crystal  symmetry  method  result
SnSrF6  No. 225  r²SCAN+SOC  valence split off energy 0.032 eV; valence spin splitting 0.00 meV; valence spin splitting coefficient α 0.00 eV Å; conduction spin splitting 0.00 meV; conduction spin splitting coefficient α 0.00 eV Å
CaTiF6 (calcium fluorotitanate)  No. 225  r²SCAN+SOC  valence split off energy 0.032 eV; valence spin splitting 0.00 meV; valence spin splitting coefficient α 0.00 eV Å; conduction split off energy 0.036 eV; conduction spin splitting 0.00 meV
ordered Sc2Se0.5S2.5  No. 12  r²SCAN+SOC  valence split off energy 0.14 eV; valence spin splitting 0.00 meV; valence spin splitting coefficient α 0.00 eV Å; conduction spin splitting 0.00 meV; conduction spin splitting coefficient α 0.00 eV Å
Fr4H3F  No. 221  r²SCAN+SOC  valence split off energy 0.00 eV; valence spin splitting 0.00 meV; valence spin splitting coefficient α 0.00 eV Å; conduction spin splitting 0.00 meV; conduction spin splitting coefficient α 0.00 eV Å
NaLiY2Te4  P2/m  r²SCAN+SOC  valence split off energy 0.91 eV; valence spin splitting 0.00 meV; valence spin splitting coefficient α 0.00 eV Å; conduction spin splitting 0.00 meV; conduction spin splitting coefficient α 0.00 eV Å
ordered Cs0.25Li0.75CaBr3  No. 204  r²SCAN+SOC  valence split off energy 0.079 eV; valence spin splitting 0.00 meV; valence spin splitting coefficient α 0.00 eV Å; conduction spin splitting 0.00 meV; conduction spin splitting coefficient α 0.00 eV Å
BaH2Br4  Fdd2  r²SCAN+SOC  valence split off energy 0.19 eV; valence spin splitting 18 meV; valence spin splitting coefficient α 0.11 eV Å; conduction spin splitting 0.00 meV
RhMnTiGe  No. 216  r²SCAN+SOC  valence split off energy 0.003 eV; valence spin splitting 0.00 meV; conduction spin splitting 4 meV; conduction spin splitting coefficient α 0.08 eV Å
SrCaZnAs2  Cmc21  r²SCAN+SOC  valence split off energy 0.26 eV; valence spin splitting 7 meV; valence spin splitting coefficient α 0.32 eV Å; conduction spin splitting 0.00 meV; conduction spin splitting coefficient α 0.05 eV Å
RuFeTiGe  No. 216  r²SCAN+SOC  valence split off energy 0.011 eV; valence spin splitting 0.00 meV; conduction spin splitting 0.00 meV
C14H22N2NiO4S4  No. 2  r²SCAN+SOC  valence split off energy 0.17 eV; valence spin splitting 0.00 meV; valence spin splitting coefficient α 0.00 eV Å; conduction spin splitting 0.00 meV; conduction spin splitting coefficient α 0.00 eV Å
rock salt magnesium sulphide  -  r²SCAN+SOC  valence split off energy 0.091 eV; valence spin splitting 0.00 meV; valence spin splitting coefficient α 0.00 eV Å; conduction spin splitting 0.00 meV; conduction spin splitting coefficient α 0.00 eV Å
In2CuLiSe4  No. 82  r²SCAN+SOC  valence split off energy 0.13 eV; valence spin splitting 0.00 meV; valence spin splitting coefficient α 0.13 eV Å; conduction spin splitting 0.00 meV
In5CuSe8  No. 5  r²SCAN+SOC  valence split off energy 0.10 eV; valence spin splitting 0.00 meV; valence spin splitting coefficient α 0.08 eV Å; conduction spin splitting 0.00 meV; conduction spin splitting coefficient α 0.08 eV Å
NaB6C6N12H30I  No. 148  r²SCAN+SOC  valence split off energy 0.83 eV; valence spin splitting 0.00 meV; valence spin splitting coefficient α 0.00 eV Å; conduction spin splitting 0.00 meV; conduction spin splitting coefficient α 0.00 eV Å
Y2Se3 (yttrium sesquiselenide)  No. 70  r²SCAN+SOC  valence split off energy 0.42 eV; valence spin splitting 0.00 meV; valence spin splitting coefficient α 0.00 eV Å; conduction spin splitting 0.00 meV; conduction spin splitting coefficient α 0.00 eV Å
CdCu2GeSe3S  No. 8  r²SCAN+SOC  valence split off energy 0.082 eV; valence spin splitting 11 meV; valence spin splitting coefficient α 0.51 eV Å; conduction spin splitting 5 meV; conduction spin splitting coefficient α 0.58 eV Å
half-Heusler MgLiAs  -  r²SCAN+SOC  valence split off energy 0.27 eV; valence spin splitting 0.00 meV; conduction spin splitting 0.00 meV
Sc2S3 (scandium sesquisulfide)  No. 167  r²SCAN+SOC  valence split off energy 0.095 eV; valence spin splitting 0.00 meV; valence spin splitting coefficient α 0.00 eV Å; conduction spin splitting 0.00 meV; conduction spin splitting coefficient α 0.00 eV Å
ScY2Li3Te6  No. 12  r²SCAN+SOC  valence split off energy 0.92 eV; valence spin splitting 0.00 meV; valence spin splitting coefficient α 0.00 eV Å; conduction spin splitting 0.00 meV; conduction spin splitting coefficient α 0.00 eV Å
Sr3AsBrCl2  No. 123  r²SCAN+SOC  valence split off energy 0.19 eV; valence spin splitting 0.00 meV; valence spin splitting coefficient α 0.00 eV Å; conduction spin splitting 0.00 meV; conduction spin splitting coefficient α 0.00 eV Å
ordered Ga0.875Al0.125P  No. 216  r²SCAN+SOC  valence split off energy 0.079 eV; valence spin splitting 0.00 meV; conduction spin splitting 0.00 meV
ordered Hg0.25Zn0.75S  No. 215  r²SCAN+SOC  valence split off energy 0.053 eV; valence spin splitting 0.00 meV; conduction spin splitting 0.00 meV
antiperovskite Mg3SbN  -  r²SCAN+SOC  valence split off energy 0.45 eV; valence spin splitting 0.00 meV; valence spin splitting coefficient α 0.00 eV Å; conduction spin splitting 0.00 meV; conduction spin splitting coefficient α 0.00 eV Å
NaCuSe2  Pnnm  r²SCAN+SOC  valence split off energy 0.19 eV; valence spin splitting 0.00 meV; valence spin splitting coefficient α 0.00 eV Å; conduction spin splitting 0.00 meV; conduction spin splitting coefficient α 0.00 eV Å
MgBa2Sb2  No. 36  r²SCAN+SOC  valence split off energy 0.42 eV; valence spin splitting 8 meV; valence spin splitting coefficient α 0.28 eV Å; conduction spin splitting 0.00 meV; conduction spin splitting coefficient α 0.15 eV Å
ordered In0.5Al0.5Sb  No. 122  r²SCAN+SOC  valence split off energy 0.69 eV; valence spin splitting 0.00 meV; conduction spin splitting 0.00 meV
Zn3BeSe4  I-42m  r²SCAN+SOC  valence split off energy 0.38 eV; valence spin splitting 0.00 meV; conduction spin splitting 0.00 meV
Rb2SiBr6  No. 225  r²SCAN+SOC  valence split off energy 0.31 eV; valence spin splitting 0.00 meV; valence spin splitting coefficient α 0.00 eV Å; conduction spin splitting 0.00 meV; conduction spin splitting coefficient α 0.00 eV Å